- ordered In0.75Al0.25P (R-3m), uniaxially strained by -3% along [0001]: OFR2 mean density of states in a window of roughly ±0.2 eV centred on E_F 0.466 states/eV per atom
- LiY2Cu2 (P4/mbm), at 2 GPa: r²SCAN change in cell volume -3.288 %
- NiZrSi3 (Cmmm), at 12 GPa: HISS+SOC mean density of states in a window of roughly ±0.2 eV centred on E_F 0.154 states/eV per atom
- Sb2S2Se (R-3m): LDA (remark: doubtful) hole effective mass (harmonic mean over directions) 0.390 m0
- CoTeCl (P21/m): rev-vdW-DF2 bulk modulus B 36 GPa
- Al3AgNiCo (I4/mmm), ordering with I4/mmm symmetry, 80% of pairs unlike: PBEsol+SOC calculated band gap E_g 0.00 eV
- hexagonal Pd2Si, uniaxially strained by +1.5% along [11-20]: WC calculated band gap E_g 0.00 eV; vs measured: unstrained Pd2Si (P-62m): band gap 0 eV (a metal, no gap)
- Pt2CoTi3Si3 (P3m1): GGA-PBEsol formation energy -0.49 eV atom⁻¹